- Ti$_2$PtAl$_5$ [Cmmm, #65]: PBEsol elastic-constant Debye temperature T$_D$ 516.4 K
- CuTlGeS$_4$ [I$\bar{4}$, #82]: r2SCAN elastic-constant Debye temperature T$_D$ 234.5 K
- K$_2$PbSeSO$_8$ [R3m, #160]: MACE-MPA-0 (machine-learned potential) elastic-constant Debye temperature T$_D$ 225.4 K
- K$_2$CdBr$_4$ [C2/m, #12]: LDA (remark: doubtful: it relaxed to a cell whose proportions differ from the given one's by over 8%) elastic-constant Debye temperature T$_D$ 185.8 K
- Sc2SbSe [P-6m2]: PBEsol elastic-constant Debye temperature T$_D$ 341.6 K
- ordered Mg$_{0.2}$Cd$_{0.6}$Zn$_{0.2}$Te [R3m, #160]: PBEsol elastic-constant Debye temperature T$_D$ 171.8 K
- Ti$_2$ZrNi [P4/mmm, #123]: PBEsol elastic-constant Debye temperature T$_D$ 393.2 K
- ordered Mg$_{0.2}$Zn$_{0.8}$Se [I$\bar{4}$m2, #119]: HSE06 elastic-constant Debye temperature T$_D$ 270.3 K